Computed values

DFT (r2SCAN) gives TaVO5 (space group P21/m) ((010) in-plane biaxial strain of -1.5%) an a of 3.858 angstrom, a lattice parameter b of 3.765 angstrom, a c lattice constant of 12.21 angstrom, a mass density of 5.839 g/cc, a mean distance to the closest neighbouring atom of 1.806 angstrom and a minimum first-shell coordination distance d_min of Ta of 1.891 angstrom.